Within PBE+D3(BJ), 1T-SnSe2 (space group P-3m1) is found to have a bulk modulus B of 34 GPa.
CdHg2S3 (space group Imm2) was studied in Stillinger-Weber (force field), where its bulk modulus B equals 66 GPa.
Within PET-OMAD-S (machine-learned potential), Al$_4$P$_3$As (space group I$\bar{4}$2m, no. 121) is found to have a bulk modulus B of 79 GPa.
Measurements on GaAs (zincblende, F-43m) find a bulk modulus of 74.8 GPa. Within PBE+D3(BJ), 2H-GaAs is found to have a bulk modulus B of 67 GPa.